1. transition state in the aqueous oxidation of the Ge-H bond of GeH2(SiH3)-H (a cluster model of SiGe) by H2O2 with HF, 3 further explicit waters, etchant at 1 mol/L, its parts already together, one-step oxidation; at this point: Ge-O forms, H-O forms, Ge-H breaks, O-O breaks and H transfer: ωB97M-V/SMD//B3LYP-D4 (remark: probably too high, as this functional overestimates saddles with a long O-O bond) Ge(central)–H(leaving) Wiberg index 0.64, net atomic charge of the germanium centre from intrinsic atomic orbitals 0.30 e, leaving H atom charge (IAO) 0.02 e, WBI(Ge–O, forming) 0.12
2. the transition state in the aqueous cleavage of the Ge-H bond of Ge(GeH3)(SiH3)2-H (a cluster model of SiGe) by F⁻, 3 further explicit waters, etchant at 1 mol/L, direct path with no adduct; at this point: Ge-F forms, Ge-H breaks and H transfer: ωB97M-V/SMD//B3LYP-D4 Ge(central)–H(leaving) Wiberg index 0.10, net atomic charge of the germanium centre from intrinsic atomic orbitals 0.34 e, leaving H atom charge (IAO) -0.18 e, WBI(Ge–F, forming) 0.48
3. transition state in the aqueous oxidation of the Ge-H bond of Ge(SiH3)2(OH)-H (a cluster model of SiGe) by HO2⁻, 3 further explicit waters, etchant at 1 mol/L, one-step oxidation; at this point: Ge-O forms, H-O forms, Ge-H breaks, O-O breaks and H transfer: ωB97M-V/SMD//B3LYP-D4 (remark: probably too high, as this functional overestimates saddles with a long O-O bond) Ge(central)–H(leaving) Wiberg index 0.53, net atomic charge of the germanium centre from intrinsic atomic orbitals 0.65 e, leaving H atom charge (IAO) -0.12 e, WBI(Ge–O, forming) 0.56